Q: What does DFT (PBEsol) give for VTi<sub>2</sub>Si<sub>2</sub>C<sub>5</sub> in P3m1 (ε<sub>biax</sub> = +3% in the (11-20) plane)?
A: The V/N is 12.0 A^3/atom.

Q: What does DFT (PBEsol) give for La<sub>2</sub>Rh<sub>3</sub>Zn in R-3m?
A: The elastic tensor component C<sub>33</sub> is 224.4 GPa, the elastic tensor component C<sub>44</sub> is 24.96 GPa, the VRH Poisson's ratio is 0.361, the longitudinal sound velocity v<sub>l</sub> (polycrystalline) is 4.263 km/s, the S-wave velocity of the polycrystalline material is 1.988 km/s and the θ<sub>D</sub> from the mean sound velocity is 252.9 K.